DFT results

Si–O bond cleavage in Si(OH)3-OSi(OSiH3)3 (a cluster model of SiO2) by F⁻ in aqueous solution, 3 extra explicit H2O, [etchant] = 1 M, associative pathway by ωB97M-V/SMD//B3LYP-D4 (remark: this method missed its lab check) => largest free energy barrier at 25 °C measured from the reactants or any preceding minimum 44.5 kJ/mol, log10 of the per-bond transition state theory rate in s⁻¹ at 25 °C in 1 M etchant 5.0, Eyring log(k2/M⁻¹ s⁻¹) per bond at 25 °C and infinite dilution 5.0
Si-terminated Mo5Si3(110) slab with adsorbed cyclo[CH2CH2CH2CH2CH2CH2] by detailed balance with unit sticking on rev-vdW-DF2 (remark: this method missed its lab check on binding energies) => log10 k_des (s⁻¹) at 200 °C 10.4, log10 k_des (s⁻¹) at 300 °C 11.2, log10 k_des (s⁻¹) at 400 °C 11.7